Simulation summary

r2SCAN on HSE06 geometries gives the point defect $\mathrm{Ru_{Zr}}$ in monoclinic O$_2$Zr (space group P2$_1$/c) (charge 0, spin 1, about C1 symmetry, nucleus: Zr with 7 O at 2.05 to 2.26 Å, 3.17 Å from the atom with the most spin) (remark: hardly checked against measurements for such a metal; the isotropic part is numerically unsure by about 3 MHz; the isotropic part lacks core polarization; in a test radical the isotropic part was over 25% off the all-electron value) an isotropic component of the ⁹¹Zr hyperfine tensor of -9.95 MHz. r2SCAN on r2SCAN+rVV10 geometries predicts that a C atom (in CH3O2; bonded to 2 H and 2 O) of reacted HCOOH (turned into CH3O2 (with H from the slab, on Si)) on Si(110) with a full monolayer of H, one bound to each top Si atom (coverage 0.80 per nm²) (remark: other products may be lower) has a ground-state q$_{Bader}$(C) of 1.12 e, a Bader charge of C with the core hole (hole charge included) of -0.05 e and a Bader electrons gained by the adsorbate upon core-hole creation (overestimates the charge transfer) of 0.18. HSE06 on r2SCAN geometries predicts that an O atom (bonded to 2 In and 1 Ga; 2.37 Å from the defect) at an O vacancy holding two H (charge +2; as one H on metal and a hydroxyl; the missing O was bonded to 2 In and 1 Ga; nearest metals Ga at 1.9 Å, In at 2.3 Å, In at 2.4 Å, In at 3.4 Å and Ga at 3.5 Å) in amorphous In-Ga oxide (In:Ga = 1:2) (remark: such values missed their lab check; a learned potential made the glass; includes a lasting rearrangement of the glass) has an oxygen-17 quadrupolar coupling C_Q of 5.23 MHz. HISS gives a vacancy on an O site with Cl incorporated, near the interface of Al$_2$O$_3$ on In$_{0.5}$Ga$_{0.5}$As(001) with As termination (1.0 Å into the amorphous Al2O3 from interface 1, the upper As-terminated (001) face of In0.5Ga0.5As against Al2O3) (remark: one site in one model; the glass itself may hold the carrier; the defect moves or rebonds away from this site; includes a wider rearrangement of the stack; the same calculation in HSE06 missed its lab check) an E(+1/-1) − E$_V$, with E$_V$ of In$_{0.5}$Ga$_{0.5}$As of 0.76 eV. rev-vdW-DF2//r2SCAN+rVV10 gives the reaction O-VO(OiPr)2* + H2O + H2O → O-VO(OH)(OiPr)* + iPrOH + H2O (co-reactant's ligand exchange; following O-H* + VO(OiPr)3 → O-VO(OiPr)2* + iPrOH; the grafted V is bonded to one O of the surface) on alpha-cristobalite SiO$_2$ (101) surface, single silanol coverage 4.9 /nm² (1.63 nm² cell) (remark: r2SCAN+rVV10 missed its lab check on barriers; a higher saddle may lie on the way) an E$_a$ from the adsorbed state of 0.83 eV, an energy of the transition state above the separated reactants of -0.45 eV, a backward barrier from the adsorbed products of 0.24 eV and an overall kinetic barrier for reaction and desorption (largest cumulative climb between any state and a later one) of 1.69 eV. HSE06 + one-dimensional multiphonon theory predicts that $\mathrm{N_{O}}$-$\mathrm{V_{O}}$ in β-Ga$_2$O$_3$ (space group C2/m) (on the O site with 4 Ga neighbours at a mean 2.01 Å and the O site with 4 Ga neighbours at a mean 2.01 Å, net spin 1 μB at charge +2 and 0 μB at charge +1, in a metastable form at charge +2) (remark: other routes probably dominate; depends on where the coupling is taken; such values missed their lab check badly, and real capture can be far faster) has an electron-capture cross section of the +2 charge state at 300 K, direct multiphonon process of 4.3e-19 cm², an electron-capture cross section of the +2 charge state at 150 K, direct multiphonon process of 6.4e-20 cm², an electron-capture cross section of the +2 charge state at 450 K, direct multiphonon process of 2.8e-18 cm², an electron capture coefficient C$_n$ at 300 K by direct multiphonon capture, initial charge state +2 of 9.7e-12 cm³/s and an E$_a$ of the electron capture cross section around 300 K, defect initially in charge state +2 of 0.11 eV. PBEsol on HSE06 geometries predicts that the point defect $\mathrm{W_{Hf}}$ in ferroelectric orthorhombic HfO$_2$ (charge -3, spin 1/2, about C1 symmetry, nucleus: Hf with 7 O at 2.06 to 2.20 Å, 3.48 Å from the atom with the most spin) (remark: the electron may be partly the host's own) has a site spin magnetisation (Voronoi-cell integration) of 0.005 electrons. r²SCAN gives an extra Ag atom in amorphous La2Si2O7 (charge +2, mean over cells' lowest sites) (remark: a learned potential made the glass) a Bader charge of Ag of 0.93 e and a M$_{tot}$ of 1 μ_B. r2SCAN+rVV10//rev-vdW-DF2 gives the NH$_3$ adsorbate on Ir(211) with an existing adlayer of 1.6 C5H4Me per nm² (1.82 nm² cell) (remark: the same calculation in rev-vdW-DF2 missed its lab check on clean surfaces) a ΔE$_{ads}$ (negative for stable adsorption) of -1.34 eV. r2SCAN ΔSCF on r2SCAN+rVV10 geometries predicts that a Cl atom (bonded to W, and to 2 Mo of the surface) of intact adsorbed WCl5 on half-monolayer (2×1) phase of O in triply coordinated sites on Mo(110) (coverage 0.89 per nm²) (remark: its lab check passed, but had no case like this; partly dissociated, with a bond stretched by over 18%; at best metastable, as a reacted form is lower; may include a change of magnetic state) has a Cl 2p3/2 binding energy (referenced to the Fermi level, calibrated to one measured line) of 198.67 eV. r2SCAN with a full core hole gives an O atom (neighbours Ga at 1.89 Å (which has 4 O), Ga at 1.93 Å (5 O), In at 2.25 Å (6 O), Ga at 2.26 Å (5 O)) in amorphous In-Ga oxide (In:Ga = 1:5) (defect-free, quenched sample 6, 1 eV broadening, energy scale calibrated to ZnO's measured peak) (remark: not checked against measurements; a learned potential made the glass) a σ$_{peak}$ (O K-edge absorption, 1st of 3 peaks) of 1.38 Mb, an O K-edge absorption cross section at the 2nd of 3 peaks of 0.74 Mb and an O K-edge absorption cross section at the 3rd of 3 peaks of 0.76 Mb. r²SCAN gives an In atom (bonded to 5 O; 3.59 Å from the defect) at an O vacancy (charge +2; the missing O was bonded to 4 In; nearest metals In at 2.1 Å, In at 2.4 Å, In at 2.4 Å, In at 2.7 Å and In at 3.6 Å) in amorphous phase of In-Ga-Zn-O with 10:1:1 cation stoichiometry (remark: such values missed their lab check, which had only other elements; a learned potential made the glass; the sign means little, as η is near 1) a ¹¹⁵In quadrupole coupling C_Q (eQV_zz/h) of -121 MHz and a quadrupole asymmetry parameter η of 0.97. RPBE ΔSCF on r2SCAN+rVV10 geometries gives a C atom (bonded to 3 H and Si; one of 3 alike) of intact adsorbed SiMe3(OH) on uncovered (111) face of copper (coverage 1.14 per nm²) (remark: its lab check passed, but had no case like this; the hole is probably overscreened in this small cell) a C 1s binding energy (referenced to the Fermi level, calibrated to one measured line) of 284.33 eV. r²SCAN predicts that an O atom (neighbours Ga at 1.84 Å (which has 4 O), In at 2.13 Å (5 O), In at 2.15 Å (5 O); 2.36 Å from the defect) at an O vacancy (charge 0; the missing O was bonded to 1 In, 1 Ga and 2 Zn; nearest metals Zn at 1.6 Å, Zn at 1.6 Å, In at 2.0 Å, Ga at 2.3 Å and Zn at 3.3 Å) in amorphous phase of In-Ga-Zn-O with 2:1:3 cation stoichiometry (remark: such values missed their lab check; a learned potential made the glass; the sign means little, as η is near 1) has an oxygen-17 quadrupolar coupling C_Q of 2.37 MHz and a quadrupole asymmetry parameter η of 0.85. ωB97M-V/C-PCM//B3LYP-D4 with no outer waters and a literature proton hydration energy gives the acid dissociation [Sn(C$_2$O$_4$)(OH)$_2$(H$_2$O)$_2$] ⇌ [Sn(C$_2$O$_4$)(OH)$_3$(H$_2$O)]⁻ + H⁺ in water (ligand, in any protonation state: oxalate) (remark: the same calculation in ωB97M-V/SMD missed its lab check) a pKa (25 °C) of -3.8. HSE06 at r2SCAN's lattice predicts that N on O's site next to Si on Hf's site in HfZrO4 (space group Pc) (polar orthorhombic phase, Hf and Zr in alternate (001) planes, charge +2, at a 4-fold site of O, C1 symmetry, local vibrational mode: the highest of 4, mainly a stretch of O-N) (remark: its lab check passed, but had no case like this) has a harmonic vibrational frequency of 1155 cm^-1. HSE gives F on O's site next to Ti on Mg's site in MgO (space group Fm-3m) (charge +1, spin 1, about C4v symmetry, nucleus: Ti with 5 O at 2.13 to 2.16 Å and 1 F at 2.24 Å, part of the defect and with the most spin) (remark: transition-metal guests' couplings missed their lab check; much of the isotropic part may be the PAW potential's error; the orbital term is left out, and may be large) a ⁴⁷Ti hyperfine matrix eigenvalue with the smallest absolute value of 25.8 MHz, an intermediate-magnitude principal value of the ⁴⁷Ti hyperfine tensor of 48.4 MHz, a largest-magnitude principal value of the ⁴⁷Ti hyperfine tensor of 48.4 MHz and an a$_{iso}$^core(⁴⁷Ti) of 50.9 MHz. HISS gives F added to a regular C-C bond near the SiO$_2$/4H-SiC polar-face interface (model 4) (1.1 Å into the 4H-SiC from interface 1, the Si face, (0001), of 4H-SiC against SiO2) (remark: one site in one model; the passivant doesn't stay bonded at the defect; the defect moves or rebonds away from this site; its depth differs with its charge; the same calculation in HSE06 missed its lab check) a position of the +1/-1 charge transition level relative to the valence-band maximum of 4H-SiC of 1.57 eV. rev-vdW-DF2 gives the elementary step SiH$_3$CH$_3$* → CH$_3$* + SiH$_3$* over the Si termination of Mo$_3$Si(110) in the presence of preadsorbed iodine (5.9 atoms/nm²) (1.35 nm² cell) (remark: the layer rearranges into a higher form than its reference, and a lower one may exist) a length of the breaking C-Si bond in the transition state of 2.30 angstrom, an imaginary frequency of the transition state (magnitude, rigid slab) of 134 cm^-1, a net Bader charge of the adsorbate at the transition state of -0.65 e and a ZPE correction to the forward barrier of -0.04 eV. binary-encounter-Bethe (BEB) theory on G0W0 levels//ωB97X-D3(BJ) predicts that gaseous SnH3Et (name: ethyltrihydridotin) (remark: this method missed its lab check) has a maximum total electron-impact ionization cross section of 11.5 Å². BEEF-vdW on rescaled rev-vdW-DF2 geometries gives Cl out-diffusion at the Co/Si-terminated CoSi$_2$(110) surface (1.2 Cl atoms/nm², from its most stable site 2.15 to 4.3 Å deep to that up to 2.15 Å deep) (remark: not checked against measurements; metastable, as a structure with a displaced host atom lies over 1 eV lower; a lower route may have been missed; the saddle leads to a state with a displaced host atom; not the effective barrier, as the route passes a lower minimum that would trap the atom) an energy of the saddle point relative to the starting site, without zero-point energy of 0.56 eV. r²SCAN predicts that Al at the Σ11 (113)[1$\bar{1}$0] symmetric tilt grain boundary of fcc Au (substituting on the most compressed Au site, one solute atom per 0.71 nm²) (remark: this method missed its lab check) has an impurity segregation energy with respect to the substitutional position in bulk Au (negative = attractive) of 0.00 eV. LDA gives a bilayer of GaSe-type Ga2SSe (S-Ga-Ga-Se from the bottom) on ZrS2 in AbC AccA stacking (sites lettered from the bottom, anions in capitals, strained to a common lattice) (remark: not checked against measurements) a perpendicular distance between facing atomic planes of neighbouring layers of 2.882 angstrom, a dipole potential step (upper vacuum relative to lower vacuum) of 277.1 mV, an interlayer shear phonon frequency with the layers treated as rigid of 18.3 cm^-1 and an ω$_{LBM}$ (rigid layers) of 37.0 cm^-1. ωB97X-D3(BJ) gives gaseous Sb(NCO)3⁻ (doublet, anion of: tris(isocyanato)antimony) an E$_{ZPE}$ of 1.042 eV. RPBE ΔSCF on r2SCAN+rVV10 geometries predicts that a Br atom (in Br2Si; bonded to Si, and to Ti of the surface; one of 2 alike) of reacted SiBr4 (split into Br2Si (on Si and Ti) and 2 × Br (on Ti)) on pristine C54 TiSi$_2$(001) (coverage 0.64 per nm²) (remark: not checked against measurements; the thin slab distorts; the surface is metastable, as it has a lower form; other products may be lower) has a Br 3d5/2 BE shift (after adding the work function of the surface without adsorbates, reference: Br attached to Si in SiBr$_4$ vapor) of -3.26 eV. r2SCAN+rVV10 with HSE06 band edges gives Nb on Al's site in GaAlSb2 (space group P-4m2) (an ordered alloy, with the pure elements as reservoirs) (remark: not checked against measurements) an energy of defect formation with the Fermi level at the gap centre of 2.16 eV and a most stable charge state with the Fermi level at midgap of 0.00 e. r2SCAN+rVV10 predicts that 2L GaTe with parallel GaSe-type layers, sliding AbbA BccB → AbbA CaaC (sites lettered from the bottom, anions in capitals) (remark: not checked against measurements) has a C$_{12}$ (2D, monolayer) of 14.5 N/m. ωB97X-D3(BJ) predicts that the reactant complex of the gas-phase abstraction Co(Me-amd)2 + CH3 → Co(CH3NC(CH2)NCH3)(Me-amd) + CH4 (quintet; Me-amd: N,N'-dimethylacetamidinate) has a r(C–H) of the scissile bond of 1.10 angstrom, a Mayer bond order of the reaction's scissile C–H bond of 0.94, a separation of the carbon and hydrogen atoms between which the reaction forms a bond of 3.26 angstrom and a Mayer bond order (MBO) of the C–H bond created during the reaction of 0.00. transition-state theory on r2SCAN+rVV10 gives the reaction N2H4(g) + H* → N2H3* + H2(g) (exchange with a surface group; the molecule's H atom bonds to the surface group's H atom, and the rest of the molecule stays on the surface) at a surface Ga atom on otherwise clean GaN(11-20) (1.14 nm² cell) (remark: not checked against measurements) a log10 reaction rate (s⁻¹ per free site, from the gas, 1 Torr, 700 °C) of 3.2, a log10 reaction rate (s⁻¹ per free site, from the gas, 1 Torr, 900 °C) of 2.9, a log10 reaction rate (s⁻¹ per free site, from the gas, 1 Torr, 1100 °C) of 2.8, a log10 of the first-order rate constant in s⁻¹ for barrier crossing from the adsorbed state at 700 °C of 4.7, a log10 of the first-order rate constant in s⁻¹ for barrier crossing from the adsorbed state at 900 °C of 6.1 and a log10 of the first-order rate constant in s⁻¹ for barrier crossing from the adsorbed state at 1100 °C of 7.1. G0W0@ωB97X-D3(BJ)//ωB97X-D3(BJ) gives gaseous Co(CO)(NO)(CNMe) (name: carbonyl(methyl isocyanide)(nitrosyl)cobalt) (remark: not checked against measurements; spin-contaminated) a binding energy of occupied level 19 counted down from the HOMO, degenerate levels counted once of 17.1 eV, a binding energy of occupied level 20 counted down from the HOMO, degenerate levels counted once of 18.6 eV, a binding energy of occupied level 21 counted down from the HOMO, degenerate levels counted once of 19.2 eV, a binding energy of occupied level 22 counted down from the HOMO, degenerate levels counted once of 19.6 eV, a binding energy of occupied level 23 counted down from the HOMO, degenerate levels counted once of 21.4 eV and a binding energy of occupied level 24 counted down from the HOMO, degenerate levels counted once of 25.6 eV. LAK on r2SCAN geometries gives an In atom (bonded to 5 O and 1 H; to 6 O without the defect; 1.96 Å from the defect) at an O vacancy holding one H (charge +1; as H on metal; the missing O was bonded to 3 In; nearest metals In at 1.9 Å, In at 2.3 Å, In at 2.6 Å, Zn at 3.3 Å and Zn at 3.3 Å) in a-In-Zn-O (cation ratio In:Zn = 1:1) (remark: such values missed their lab check, which had only other elements; a learned potential made the glass; includes a lasting rearrangement of the glass) a ¹¹⁵In quadrupole coupling C_Q (eQV_zz/h) of 86 MHz. r2SCAN+rVV10 gives a PbZr$_{0.5}$Ti$_{0.5}$O$_3$(001) thin-film capacitor (polar tetragonal P4mm phase) with Ir-terminated IrAl(001) electrodes at zero bias (short circuit) (17 cation planes thick, ending in (Zr,Ti)O2, ordered alloy, CsCl-type IrAl strained to fit the film, abrupt single-domain model, planes counted from the interface that the polarization points away from) (remark: not checked against measurements; the electrode is strained by up to 5.7%) an average cation Bader charge in cation layer 7 of 2.46 e, an average cation Bader charge in cation layer 8 of 1.40 e, an average cation Bader charge in cation layer 9 of 2.46 e, an average cation Bader charge in cation layer 10 of 1.40 e, an average cation Bader charge in cation layer 11 of 2.46 e and an average cation Bader charge in cation layer 12 of 1.40 e.